First-principles data

Calculations on the reaction Ru(hfac)2(CO)2* → Ru(hfac)2(CO)* + CO* on Ru(0001) precovered with 12.6 Si per nm² (1.59 nm² cell, hfac: hexafluoroacetylacetonate) with r2SCAN+rVV10//rev-vdW-DF2 (remark: the same calculation in rev-vdW-DF2 missed its lab check on clean surfaces' barriers; an adsorbed state may be short-lived; the layer has a lower arrangement that the search missed; the surface itself rearranges; the search may have missed a lower arrangement of the layer) yield a forward barrier Ea,fwd, referenced to the adsorbed reactant of 1.05 eV.